{"formula": "ordered Zr0.75Ti0.25Sb0.5As0.5", "sg": "P3m1, trigonal", "xc": "DFT-r2SCAN", "density of states at the Fermi level with spin-orbit coupling [per eV per atom]": 0.31}
{"formula": "Fe3 Sn1", "sg": "Pmmn, orthorhombic", "xc": "DFT-r2SCAN", "density of states at the Fermi level with spin-orbit coupling [per eV per atom]": 0.53}
{"formula": "AgPt(PO4)2", "sg": "P-1", "xc": "DFT-r2SCAN", "density of states at the Fermi level with spin-orbit coupling [per eV per atom]": 0.34}
{"formula": "Au3 La1 Pd2", "sg": "P6/mmm, hexagonal", "xc": "DFT-r2SCAN", "density of states at the Fermi level with spin-orbit coupling [per eV per atom]": 0.23}
{"formula": "Al2 C2 Hf3 Ta1", "sg": "P3m1, trigonal", "xc": "DFT-r2SCAN", "density of states at the Fermi level with spin-orbit coupling [per eV per atom]": 0.30, "cohesive energy with SOC [eV atom⁻¹]": 6.73}
{"formula": "IrAu2Zn5", "sg": "I4/mmm", "xc": "DFT-r2SCAN", "density of states at the Fermi level with spin-orbit coupling [per eV per atom]": 0.24}
{"formula": "Al3 Ir1 La3 Si2", "sg": "P-62m, hexagonal", "xc": "DFT-r2SCAN", "density of states at the Fermi level with spin-orbit coupling [per eV per atom]": 0.29, "cohesive energy with SOC [eV atom⁻¹]": 5.02}
{"formula": "As4 Ir1 La2 Rh3", "sg": "P-4m2, tetragonal", "xc": "DFT-r2SCAN", "density of states at the Fermi level with spin-orbit coupling [per eV per atom]": 0.55}